Task: estimate the r²SCAN result for TaAgBa2O6 (Fm-3m, No. 225).
Answer: rate of change of the band gap with pressure 16.7 meV/GPa, computed bandgap volume deformation potential αV -2.30 eV, computed change in the smallest direct energy gap per unit volumetric strain -2.03 eV, d ln M/d ln V -0.64 and bulk modulus 138 GPa

Task: estimate the r²SCAN result for Cr4CoNiS8 (F-43m, No. 216).
Answer: rate of change of the band gap with pressure -40.6 meV/GPa, computed bandgap volume deformation potential αV 3.67 eV, computed change in the smallest direct energy gap per unit volumetric strain 1.99 eV, d ln M/d ln V 0.55 and bulk modulus 90.3 GPa

Task: estimate the r²SCAN result for IrAgCaF6 (P-31c, No. 163).
Answer: rate of change of the band gap with pressure 8.5 meV/GPa, computed bandgap volume deformation potential αV -0.23 eV, computed change in the smallest direct energy gap per unit volumetric strain -0.23 eV and bulk modulus 27.3 GPa

Task: estimate the r²SCAN+rVV10 result for (C6H10N2)Cl2 (P-1, No. 2).
Answer: rate of change of the band gap with pressure -85.7 meV/GPa, computed bandgap volume deformation potential αV 1.61 eV, computed change in the smallest direct energy gap per unit volumetric strain 0.75 eV and bulk modulus 18.8 GPa

Q: What does r²SCAN+rVV10 give for AuRbS (Cmcm, No. 63)?
A: The rate of change of the band gap with pressure is -13.2 meV/GPa, the computed bandgap volume deformation potential αV is 0.27 eV, the computed change in the smallest direct energy gap per unit volumetric strain is -0.44 eV and the bulk modulus is 20.4 GPa.

Q: What does r²SCAN give for AgCa2BaF8 (P-1, No. 2)?
A: The rate of change of the band gap with pressure is 12.6 meV/GPa, the computed bandgap volume deformation potential αV is -0.74 eV, the d ln M/d ln V is 0.09 and the bulk modulus is 58.3 GPa.

Q: What does r²SCAN give for BiAgCaS3 (P2_1/m, No. 11)?
A: The rate of change of the band gap with pressure is 43.8 meV/GPa, the computed bandgap volume deformation potential αV is -1.98 eV, the computed change in the smallest direct energy gap per unit volumetric strain is -2.42 eV and the bulk modulus is 45.1 GPa.

Task: estimate the r²SCAN+U result for MoO2 (Fm-3m).
Answer: rate of change of the band gap with pressure 14.2 meV/GPa, computed bandgap volume deformation potential αV -4.11 eV, computed change in the smallest direct energy gap per unit volumetric strain -3.44 eV, d ln M/d ln V 0.38 and bulk modulus 289 GPa